BaAg2O2 in I41/amd | DFT-PBE | calculated band gap 1.87 eV
PbGe in F-43m, (110) surface, 9.1 Å film | DFT-PBE | surface energy 0.49 J/m2
Heusler compound CrRu2Si(110) surface, 6.2 Å thick | DFT-PBEsol (remark: not the ground state) | net magnetic moment 0.45 μB/atom
Sc2Al(11-20) surface in P63/mmc, 7.3 Å thick | DFT-PBE | density of states within about 0.2 eV of the Fermi level 1.333 states/eV per atom
MgScSe2I in I-4m2, Ti substituting for Sc, 1 in 5 | DFT-r2SCAN | net spin moment of the cell 1 μB | largest spin moment on one atom 0.884 μB
RbO in Immm | MACE-MPA-0 (machine-learned potential) | volume 23.1 Å³/atom
molybdenum trioxide-II in P21/m, F_O (site 2 of 3), 1 in every 24 substituted | DFT (LDA) | calculated gap between filled and empty levels 0.000 eV
Al5GaSb6 in Cm | DFT-PBE | shortest distance between two atoms 2.694 Å
BaTiNi2Sb2 in R3m | MACE-MPA-0 (machine-learned potential) | shear modulus (Hill average) 36.13 GPa | Young's modulus (Hill average) 91.69 GPa | elastic constant C11 122.2 GPa | elastic constant C12 46.48 GPa | elastic constant C13 40.08 GPa | elastic constant C33 101.2 GPa
Co3Au(111) surface in Pm-3m, 4.2 Å thick | DFT-PBEsol | calculated band gap 0.00 eV
yttrium niobate (YNbO4) in P21 | DFT (LDA) (remark: doubtful: it includes the strain energy of another functional's geometry) | formation energy -3.50 eV/atom
VTiCN in R3m, Sn_Ti, 25% Sn substitution | DFT-r2SCAN | lattice constant a 2.998 Å | lattice constant c 14.92 Å | mean distance from the doped site to its 6 nearest neighbours 2.179 Å | change in volume per atom 4.264 %
C49 zirconium disilicide, neutral V_Si (next to 4 Si and 4 Zr), periodic cell with 30 atoms | DFT-r2SCAN | density of states within about 0.4 eV of the Fermi level 0.235 states/eV per atom
PbBi in P4/mmm | DFT-PBE | volume 32.2 Å³/atom
arsenic triselenide (As2Se3) in C2/m, two-dimensional crystal, N = 2 layers | PBEsol+D3 | calculated smallest direct gap 0.769 eV; vs measured: bulk As2Se3 (phase not stated): smallest direct gap = 2.0 eV (single crystal, 300 K, optical absorption)
layered hexagonal aluminum nitride in P63/mmc, Mg_Al, 1 in every 16 substituted | DFT-r2SCAN (remark: doubtful) | net spin moment of the cell 0.003 μB | largest spin moment on one atom 0.000 μB